{"compound": "bare ruthenium(0001)", "system": "(cyclopentadienyl)trimethoxohafnium adsorbed on a full inhibitor layer of butanethiol (bound by BuSH → C4H9S* + ½ H2; 5.7 per nm²), 1.57 nm² cell", "method": "rev-vdW-DF2//r2SCAN+rVV10", "remark": "not checked against measurements", "adsorption energy of the intact molecule, negative when bound [eV]": -0.45}
{"compound": "amorphous SiO2 with 4.1 OH per nm²", "system": "H2 adsorbed on a full inhibitor layer of ethanol (bound by EtOH + OH* → C2H5O* + H2O; 3.4 per nm²), 1.45 nm² cell", "method": "rev-vdW-DF2//r2SCAN+rVV10", "remark": "r2SCAN+rVV10 missed its lab check on layers' densities and losses; one patch of a glass that a learned potential made; the slab has a lower form", "adsorption energy of the intact molecule, negative when bound [eV]": -0.12}
{"compound": "non-crystalline Si3N4 with 4.3 surface NH2 and 4.3 surface NH per square nanometer", "system": "Mo(CO)6 adsorbed on a full inhibitor layer of CF3COOH (bound by CF3COOH + NH2* → C2O2F3* + NH3; 3.4 per nm²), 1.16 nm² cell", "method": "rev-vdW-DF2//r2SCAN+rVV10", "remark": "not checked against measurements; one patch of a glass that a learned potential made; the slab has a lower form", "adsorption energy of the intact molecule, negative when bound [eV]": -0.40}
{"compound": "bare tungsten(110)", "system": "(cyclopentadienyl)tris(dimethylamido)hafnium adsorbed on a full inhibitor layer of benzotriazole (bound by benzotriazole → C6H5N3*; 2.0 per nm²), 1.48 nm² cell", "method": "rev-vdW-DF2//r2SCAN+rVV10", "remark": "not checked against measurements; the adsorbed precursor has a lower state, perhaps behind a barrier", "adsorption energy of the intact molecule, negative when bound [eV]": -1.04}
{"compound": "bare TiN(100)", "system": "MoCl5 adsorbed on a full inhibitor layer of benzenethiol (bound by PhSH → C6H5S* + ½ H2; 2.8 per nm²), less one molecule per cell,, 1.78 nm² cell", "method": "optB88-vdW//r2SCAN+rVV10", "remark": "not checked against measurements; the inhibitors move aside, over an unknown barrier", "adsorption energy of the intact molecule, negative when bound [eV]": -4.98}
{"compound": "amorphous Al2O3 surface with an OH density of 7.2 nm⁻²", "system": "MoO2Cl2 adsorbed on a full inhibitor layer of (diethylamino)trimethylsilane (bound by SiMe3(NEt2) + H* → SiC3H9* + C4H11N; 2.7 per nm²), 1.11 nm² cell", "method": "ωB97M-V//r2SCAN+rVV10", "remark": "not checked against measurements; one patch of a glass that a learned potential made; the slab has a lower form", "adsorption energy of the intact molecule, negative when bound [eV]": -0.61}
{"compound": "bare molybdenum(110)", "system": "bis(acetylacetonato)dioxomolybdenum adsorbed on a full inhibitor layer of (dimethylamino)trimethylsilane (bound by SiMe3(NMe2) → SiC5H14N* + ½ H2; 2.0 per nm²), 1.54 nm² cell", "method": "r2SCAN+rVV10", "remark": "not checked against measurements; the inhibitors move aside, over an unknown barrier", "adsorption energy of the intact molecule, negative when bound [eV]": -3.69}
{"compound": "bare copper(111)", "system": "H2 adsorbed on a full inhibitor layer of 3-hexyne (bound by hexyne → C6H9* + ½ H2; 2.7 per nm²), 1.48 nm² cell", "method": "optB88-vdW//r2SCAN+rVV10", "remark": "r2SCAN+rVV10 missed its lab check on layers' densities and losses", "adsorption energy of the intact molecule, negative when bound [eV]": -0.08}